Simulation summary

A15 Nb3Sn (Pm-3n) by LAK -> density of electronic states g(E) within roughly 0.2 eV on either side of the Fermi level 1.375 states/eV per atom
CoGaGe (P4/nmm, tetragonal) by WC -> density of electronic states g(E) within roughly 0.2 eV on either side of the Fermi level 0.441 states/eV per atom, spin polarisation in the vicinity of the Fermi level 21.30 %, highest spin moment of any atom 0.440 μ_B, magnetocrystalline anisotropy K per atom (K > 0 for an easy axis) 0.016 meV atom⁻¹, magnetocrystalline anisotropy energy density (positive for an easy axis) 0.185 MJ/m³, orbital moment m_orb of the most strongly magnetic element 0.028 μ_B
WNi5Al4 (P4/mmm, tetragonal), (001) biaxial strain, ε = +1.5% by HSE06 -> density of electronic states g(E) within roughly 0.2 eV on either side of the Fermi level 0.433 states/eV per atom, strain energy Es 3.106 meV atom⁻¹, mean in-plane stress σ∥ (positive = tensile) 2.768 GPa
Pd8Ag (I4/mmm, tetragonal) by v2-sregTM -> density of electronic states g(E) within roughly 0.2 eV on either side of the Fermi level 1.719 states/eV per atom
VNbO4 (Cmmm, orthorhombic) by PBEsol -> density of electronic states g(E) within roughly 0.2 eV on either side of the Fermi level 0.571 states/eV per atom, spin polarisation in the vicinity of the Fermi level 82.63 %, highest spin moment of any atom 1.486 μ_B, energy difference ΔE with respect to the P-421m phase 33.26 meV atom⁻¹
Sc5Ag4Tl (P4/mmm, tetragonal) by r²SCAN (remark: doubtful: the average over energy may be far from the value at the Fermi level itself, and can even change the other way) -> density of electronic states g(E) within roughly 0.2 eV on either side of the Fermi level 0.752 states/eV per atom
Ir4AgCu (Amm2, orthorhombic) by HSE06 -> density of electronic states g(E) within roughly 0.2 eV on either side of the Fermi level 0.667 states/eV per atom
GeSi6C (Amm2, orthorhombic) by PBEsol -> density of electronic states g(E) within roughly 0.2 eV on either side of the Fermi level 0.129 states/eV per atom
InAl2B2BiSb4 (Imm2), +2.25% shear strain between [001] and [100] by PBEsol -> density of electronic states g(E) within roughly 0.2 eV on either side of the Fermi level 0.127 states/eV per atom, strain energy Es 1.521 meV atom⁻¹, shearing stress 0.853 GPa
Au3In2 (P-3m1), -0.8% biaxial strain in the (10-10) plane by r²SCAN -> density of electronic states g(E) within roughly 0.2 eV on either side of the Fermi level 0.259 states/eV per atom, strain energy Es -0.165 meV atom⁻¹, mean in-plane stress σ∥ (positive = tensile) -0.068 GPa
ZrTi2MoZn2 (Cmmm, orthorhombic), +3% axial strain along [001] at fixed cross-section by r²SCAN -> density of electronic states g(E) within roughly 0.2 eV on either side of the Fermi level 0.892 states/eV per atom, strain energy Es 8.372 meV atom⁻¹, σ_uniaxial (tensile > 0) 5.100 GPa
ZnTaNi2 (P4/mmm, tetragonal), cell parameters taken from MgTaNi2 by HSEsol -> density of electronic states g(E) within roughly 0.2 eV on either side of the Fermi level 0.315 states/eV per atom, average band velocity magnitude at EF 6.165 10⁵ m/s